Computed values

formula; symmetry; case; method; remark; result
LuRhO3; R3c; (11-20) surface, on: cation; DFT-r2SCAN; -; energy change upon NH3 adsorption on a metal or metalloid ion -1.74 eV
NiPtO3(001) surface; P21/c; on: cation; r²SCAN+U; -; energy change upon NH3 adsorption on a metal or metalloid ion -2.29 eV
MnPdTeO6; P312; (11-20) surface, on: cation; r²SCAN+U; -; energy change upon NH3 adsorption on a metal or metalloid ion -1.66 eV
gallium orthovanadate (GaVO4); Cmcm; (110) surface plane, on: cation; DFT-r2SCAN; with the NH3 split; energy change upon NH3 adsorption on a metal or metalloid ion -2.20 eV
MnO2; I4/m; (110) surface, on: cation; r²SCAN+U; -; energy change upon NH3 adsorption on a metal or metalloid ion -1.61 eV
aluminium orthovanadate (AlVO4); P3121; (01-12) surface plane, on: cation; r²SCAN+U; -; energy change upon NH3 adsorption on a metal or metalloid ion -2.65 eV
MnTi3O8; P2/m; (001) surface, on: cation; r²SCAN+U; -; energy change upon NH3 adsorption on a metal or metalloid ion -1.25 eV
willemite-type zinc orthogermanate(11-20) surface; -; on: cation; DFT-r2SCAN; with the NH3 split; energy change upon NH3 adsorption on a metal or metalloid ion -2.80 eV
Li2GaRhTi2O8; Cmc21; (110) surface; DFT-r2SCAN; -; energy change upon NH3 adsorption on a metal or metalloid ion -1.34 eV
two-layer pseudowollastonite (monocalcium silicate); -; (10-1) surface plane; DFT-r2SCAN; -; energy change upon NH3 adsorption on a metal or metalloid ion -0.98 eV
CuV3O9(100) surface; C2/c; -; DFT-r2SCAN; -; energy change upon NH3 adsorption on a metal or metalloid ion -1.76 eV
HgTiTeO6(100) surface; Pna21; -; DFT-r2SCAN; with the NH3 split; "energy change upon NH3 adsorption on a metal or metalloid ion -1.42 eV; ΔΔE_ads(H2O − NH3) at a metal/metalloid ion site 0.57 eV"
rutile TiO2; P42/mnm; (110) surface, on: cation; DFT-r2SCAN; -; energy change upon NH3 adsorption on a metal or metalloid ion -1.31 eV
magnesium chromate(VI) (MgCrO4); Cmcm; (011) surface plane, on: cation; r²SCAN+U; -; energy change upon NH3 adsorption on a metal or metalloid ion -1.15 eV
triclinic bismuth nickel oxide(112) surface; -; -; r²SCAN+U; -; energy change upon NH3 adsorption on a metal or metalloid ion -1.35 eV
V4O9; C2/c; (100) surface, on: cation; r²SCAN+U; -; energy change upon NH3 adsorption on a metal or metalloid ion -1.65 eV